Simulation summary

| Compound | Symmetry | Case | Functional | Remark | Result |
|---|---|---|---|---|---|
| hexagonal SiC (silicon carbide) | P63mc, #186 | substitutional As on the C site at the (4,4) quadruple Shockley stacking fault on the (0001) plane, 4H polytype, Zhdanov numbers counted towards the Si face, charge +1 | r²SCAN (VASP) | - | Bader charge of As (on the site nearest the fault plane) -1.9 e; shortest As-Si distance (on the site nearest the fault plane) 2.191 Å; displacement of As off its site (on the site nearest the fault plane) 0.01 Å; Bader charge of As (far from the fault) -1.9 e; shortest As-Si distance (far from the fault) 2.195 Å; displacement of As off its site (far from the fault) 0.04 Å |
| aqueous half-reaction [MoOF4(HF)] + H⁺ + e⁻ ⇌ [MoF5(H2O)] | - | - | PBE0-D3(BJ)/SMD//B3LYP-D4 with no outer waters | the same calculation in ωB97M-V/SMD missed its lab check; the method's mean absolute error on like measurements is 0.38 V | standard reduction potential vs SHE 0.38 V |
| MgO | Fm-3m | Mn on Mg's site, charge +2, 3 unpaired electrons, no free-carrier scattering, 1e20 defects/cm³ | PBEsol (partly with r²SCAN force constants) + T-matrix and Boltzmann transport | the same calculation in r2SCAN missed its lab check on dopants that give free carriers; leaves out scattering by the defect's spin or reorientation | lattice thermal conductivity at 300 K (with only the defect's mass change) 47.3 W/(m K) |
| gaseous Sn(allyl)Cl3⁻ | - | doublet, in loosely held pieces, anion of: (allyl)trichlorotin | ωB97X-D3(BJ) | - | shortest Sn-C distance 3.668 Å; shortest Sn-Cl distance 2.453 Å |
| HfO2(-111) (monoclinic, hydroxylated, 2.3 terminal OH nm⁻² + 2.3 bridging OH nm⁻²) | - | - | r²SCAN ΔSCF on r²SCAN+rVV10 geometries | its lab check passed, but had no case like this | core-level O 1s binding energy (interior line, about 5 Å deep, from the vacuum level, calibrated to one measured line) 535.20 eV |
| anatase-phase TiO2 doped with 3 Ti-site and 1 interstitial Ga per 16-formula-unit cell | - | lowest arrangement found, stress-free, space group P1, the ideal anatase cell's axes a ≤ b | PBEsol on r²SCAN+rVV10 geometries | this method missed its lab check | optical permittivity along a 6.10; optical permittivity along b 6.14; optical permittivity along c 5.72 |
| parallel-aligned InSe homobilayer with AbbA-BccB stacking order | - | at +2% biaxial strain, sites lettered from the bottom, anions in capitals | LDA | not checked against measurements | valence band maximum relative to the vacuum above -5.702 eV; conduction band minimum relative to the vacuum above -4.962 eV |
| gas-phase reaction IrCl(PF3)2 + H2 → IrH(PF3)2 + HCl | - | - | r²SCAN-D4//PBE0-D3(BJ) | not checked against measurements | reaction enthalpy at 298 K 130.9 kJ/mol |
| 2-atom cobalt cluster supported on bare β-Si3N4(0001) | - | lowest form found, unreacted with the surface | r²SCAN+rVV10 | this method missed its lab check; the surface is metastable, as it has a lower form | binding energy per atom against isolated adatoms (positive if bound) -0.20 eV; energy to detach one atom as an isolated adatom -0.39 eV; binding energy per atom against free atoms (positive if bound) 4.39 eV |
| zinc-blende indium arsenide | F-43m, #216 | point defect Zr_In, charge +1, no free-carrier scattering, 1e20 defects/cm³, 300 K, relaxation-time approximation | r²SCAN + T-matrix and Boltzmann transport | this method missed its lab check on dopants that give free carriers; the defect's scattering is probably a little low; the host's gap nearly or wholly closes in this functional | phonon frequency (below which 50% of the heat is carried) 0.97 THz; phonon mean free path (below which 50% of the heat is carried) 290 nm |
| monoclinic (P21/c) Hf0.5Zr0.5O2 with Mo on 12.5% of the cation sites and compensating vacancies on 6.25% of the cation sites | - | stress-free, one quasi-random Zr14Hf12Mo4O64 cell | r²SCAN+rVV10 | not checked against measurements | shortest edge of the pseudocubic cell 5.069 Å; middle edge of the pseudocubic cell 5.180 Å; longest edge of the pseudocubic cell 5.298 Å |
| bare (100) face of TiN | - | MoO2Cl2 adsorbed on a full inhibitor layer of 1,3-dimethylimidazol-2-ylidene (bound by IMe → C5H7N2* + ½ H2; 3.4 per nm²), less one molecule per cell,, 1.78 nm² cell, gas at 10 Pa | transition-state theory on rev-vdW-DF2//r²SCAN+rVV10 | not checked against measurements; its electronic state is in doubt; with estimated vibrations | log10 of the equilibrium fractional coverage by the intact molecule, ignoring reactions (400 °C) 0.0 |
| bond-switch-generated a-SiO2 of normal density | - | one H2O molecule | transition-state theory on r²SCAN on r²SCAN+rVV10 geometries | not checked against measurements; the glass is a bond-switching model; uncertain by an order of magnitude or more; a real film may be far more permeable; in some cells a lower path may be missing | log10 of the permeability in mol/(m s Pa) (dilute gas, 200 °C, median over 5 cells) -19.2; log10 of the permeability in mol/(m s Pa) (dilute gas, 400 °C, median over 5 cells) -18.1; log10 of the permeability in mol/(m s Pa) (dilute gas, 900 °C, median over 5 cells) -16.7 |
| orthorhombic Pd2LuGe | Pnma, #62 | r2SCAN structure, axes c < b < a | r²SCAN + spin-orbit coupling + Boltzmann transport with a constant mean free path | the same calculation in r2SCAN missed its lab check | ordinary weak-field Hall coefficient at 295 K (negative if electron-like) (field along a) -1.66 ×10⁻¹⁰ m³/C; ordinary weak-field Hall coefficient at 295 K (negative if electron-like) (field along b) -3.05 ×10⁻¹⁰ m³/C; ordinary weak-field Hall coefficient at 295 K (negative if electron-like) (field along c) -11.2 ×10⁻¹⁰ m³/C; ordinary weak-field Hall coefficient at 295 K (negative if electron-like) (averaged over directions) -5.30 ×10⁻¹⁰ m³/C |
| a free-standing (101) film of 6 cation layers cut from tetragonal (P42/nmc) ZrO2 | - | indexed on a 3.6 × 3.6 × 5.2 Å cell, bare, doped with 2 La for Zr and 1 O vacancy per 45 Å² cell, dopants in the second cation layer | r²SCAN+rVV10 | this method missed its lab check; the doped film is only metastable; the doped film is only metastable with the dopants in the middle | segregation energy from the film's middle (negative if favorable) -0.414 eV per La |
| SiHCl3 adsorbed on bare Cu(111) | - | coverage 1.14 per nm², intact | r²SCAN+rVV10 | at best metastable, as a reacted form is lower in r2SCAN+rVV10 | deformation energy of the surface 0.00 eV; deformation energy of the adsorbate 0.00 eV; interaction energy of the deformed adsorbate and surface -0.49 eV; nonlocal dispersion term of the adsorption energy -0.38 eV; zero-point energy change on adsorption 0.00 eV; highest harmonic wavenumber of the adsorbate 2296 cm-1 |
| bare Pt(111) surface | - | Mo atom (in C5MoO5; bonded to 5 C, and to 2 Pt of the surface) of the adsorbed product of the step Mo(CO)6 → Mo(CO)5* + CO*, coverage 0.94 per nm² | RPBE ΔSCF on r²SCAN+rVV10 geometries | not checked against measurements; the program warned about the relaxation's electronic state; the product may have lower forms; less sure for a transition metal in a compound | core-level Mo 3d5/2 binding-energy shift (relative to Mo bonded to 6 C in gaseous hexacarbonylmolybdenum, after adding the adsorbate-free surface's work function) -1.50 eV |
| alpha-germanium | - | V_Ge–H_i center, at the measured lattice, charge -1, atom: Ge with 3 Ge at 2.48 to 2.51 Å, 2.0 Å from the defect | r²SCAN ΔSCF | such values missed their lab check; the ground state's spin is unsure; one k-point can split like atoms by about 0.3 eV | core-level Ge 2p binding-energy shift (relative to the perfect crystal) -0.95 eV; initial-state part of the Ge 2p shift (relative to the perfect crystal) -0.93 eV; final-state (screening) part of the Ge 2p shift (relative to the perfect crystal) -0.02 eV |
| oxidative attack of H2SO5 on the Si–Si bond of Si(SiH3)F2–SiH3 (a cluster representing silicon) in water | - | 3 further explicit waters, etchant at 1 mol/L, its parts already together, multistep oxidation | ωB97M-V/SMD//B3LYP-D4 | this method missed its lab check | electronic energy of the first transition state relative to the separated reactants (Si-O forms and H transfer) 4.5 kJ/mol; electronic energy of the intermediate relative to the separated reactants (adduct) 4.0 kJ/mol; electronic energy of the second transition state relative to the separated reactants (Si-O forms, Si-Si breaks, O-O breaks and H transfer) 14.9 kJ/mol; electronic energy of the product complex relative to the separated reactants -594.3 kJ/mol |
| the reaction TiCpCl3(g) + 2 SiCl4(g) + 8 H2(g) → TiSi2(s) + 5/2 C2H4(g) + 11 HCl(g) | - | - | optB88-vdW//rev-vdW-DF2 | this method missed its lab check, putting depositions too far uphill | electronic reaction energy 9.71 eV; reaction free energy with each gas at 1 bar (200 °C) 7.68 eV; reaction free energy with each gas at 1 bar (300 °C) 7.19 eV; reaction free energy with each gas at 1 bar (400 °C) 6.72 eV |
| InGaZnO4 (amorphous, quench rate = 3 K/ps) | - | O atom (bonded to 1 In, 1 Ga and 2 Zn; 2.73 Å from the defect) at an O vacancy holding two H (charge 0; as two H on metals; the missing O was bonded to 3 In and 1 Zn; nearest metals Zn at 1.9 Å, In at 2.2 Å, In at 2.2 Å, In at 2.3 Å and Ga at 3.1 Å) | LAK on r²SCAN geometries | such values missed their lab check; a learned potential made the glass | quadrupole coupling C_Q of ¹⁷O -2.87 MHz |
| gallium nitride (GaN) | - | technetium at the gallium position, ground-state structure at each charge state q | DD-r²SCAN | not checked against measurements | lowest principal value of the elastic dipole (positive if it expands the crystal) (charge +1, Fermi level at the valence band top) 0.6 eV; middle principal value of the elastic dipole (positive if it expands the crystal) (charge +1, Fermi level at the valence band top) 5.9 eV; highest principal value of the elastic dipole (positive if it expands the crystal) (charge +1, Fermi level at the valence band top) 7.4 eV |
| α-aluminum oxide | R-3c, #167 | point defect La_Al, charge +1, spin 1/2, about C1 symmetry, nucleus: O with 4 Al at 1.88 to 2.22 Å and 1 O at 2.08 Å, with the most spin | DD-PBE0 on HSE06 geometries | - | isotropic ¹⁷O hyperfine coupling a -67.4 MHz; axial ¹⁷O hyperfine coupling b (A∥ = a + 2b) -87.9 MHz; quadrupole coupling eQVzz/h of ¹⁷O -8.86 MHz; net spin on the atom (in its Voronoi cell) 0.532 electrons |
| gas-phase reaction Sb(OtBu)3 → Sb(OtBu)2 + OtBu | - | - | a collision-limit estimate on ωB97M-V//PBE0-D3(BJ) | not checked against measurements | log10 of an upper bound on the high-pressure rate constant in s⁻¹ (200 °C) -14.9; log10 of an upper bound on the high-pressure rate constant in s⁻¹ (300 °C) -8.7; log10 of an upper bound on the high-pressure rate constant in s⁻¹ (400 °C) -4.3 |